Calculated properties

- BaSnZr2O6 (Pmm2), -3.6% biaxial strain in the (010) plane: r²SCAN CBM effective mass 0.85 m_e
- AlGaS3 (No. 148): PBEsol V/N 17.5 Å³ per atom
- rutile TaO2: r²SCAN N(E) within ~0.2 eV of EF 0.371 states/eV per atom
- Ge5Si3 (Cm), -1% uniaxial strain along [010]: PBE largest Si–ligand distance in the first coordination shell 2.457 Å